First-principles data

PBE predicts that a (11-20) slab of trigonal LaBiS3 (space group #156) (film thickness 9.2 Å) has a surface energy γ of 0.23 J/m2. PBEsol gives a (100) slab of ThCr2Si2-type BaNi2As2 (film thickness 8.2 Å) a surface energy γ of 0.79 J/m2. PBE gives the (100) surface of TaW (space group Cmmm) (8.1 Å film) a surface energy γ of 3.36 J/m2. PBEsol predicts that a (010) slab of orthorhombic TiW5 (space group #65) (film thickness 6.7 Å) (remark: doubtful: it includes the strain energy of another functional's geometry) has a surface energy γ of 3.67 J/m2.